According to mBEEF, Sn$_{2}$CdPbTe$_{2}$Se$_{2}$ (No. 47) has an E$_{f}$ of -0.32 eV atom⁻¹. According to SevenNet-0 (machine-learned potential), Sc$_{6}$TeO$_{12}$ (No. 148) has an E$_{f}$ of -3.10 eV atom⁻¹. At the LDA level, Cd2SnSiSb4 (I-4) (remark: doubtful: it includes the strain energy of another functional's geometry) shows an E$_{f}$ of 0.06 eV atom⁻¹. According to BLYP, ZnPtZr$_{4}$ (No. 65) has an E$_{f}$ of -0.48 eV atom⁻¹. At the LDA level, PtPd$_{5}$Ta$_{4}$ (No. 65) (remark: doubtful: it includes the strain energy of another functional's geometry) shows an E$_{f}$ of -0.42 eV atom⁻¹. According to RPA@r2SCAN, RbAgSc2S4 (P-6m2) has an E$_{f}$ of -1.76 eV atom⁻¹. In experiments on AlAs (F-43m), the formation enthalpy is -116.3 kJ/mol (cubic, 298 K). According to PBEsol, zinc blende AlAs has an E$_{f}$ of -0.44 eV atom⁻¹. According to PBEsol, CuAg7P4 (P-43m) has an E$_{f}$ of 0.14 eV atom⁻¹. According to PET-OMat-S (machine-learned potential), Ag$_{2}$W$_{3}$Ta (No. 65) has an E$_{f}$ of 0.32 eV atom⁻¹. According to r2SCAN+SOC, Pt$_{5}$Ag$_{2}$ (No. 139) has an E$_{f}$ of 0.00 eV atom⁻¹. At the r2SCAN level, ZnRuSrH$_{6}$ (No. 160) shows an E$_{f}$ of -0.34 eV atom⁻¹. At the r2SCAN level, HfSn2SSe5 (P3m1) (remark: doubtful: it includes the strain energy of another functional's geometry) shows an E$_{f}$ of -0.84 eV atom⁻¹. At the r2SCAN level, NaYSTe (No. 160) shows an E$_{f}$ of -1.78 eV atom⁻¹. At the OFR2 level, CuPt$_{2}$LaSi$_{2}$ (No. 164) (remark: doubtful: it includes the strain energy of another functional's geometry) shows an E$_{f}$ of -0.85 eV atom⁻¹. At the HSE06 level, LiK$_{2}$P (No. 160) (remark: doubtful: it relaxed to a cell whose proportions differ from the given one's by over 8%) shows an E$_{f}$ of -0.34 eV atom⁻¹. At the SOGGA level, SnAlRe (No. 107) shows an E$_{f}$ of -0.08 eV atom⁻¹.